Simulation summary

| Crystal | Space group | Functional | Volume [Å³ per atom] |
|---|---|---|---|
| monoclinic lead yttrium chloride (PbYCl5) | #14 | r2SCAN+rVV10 | 26.6 |
| orthorhombic rubidium manganese titanium chloride (Rb2MnTiCl6) | #51 | r2SCAN+U+rVV10 | 26.1 |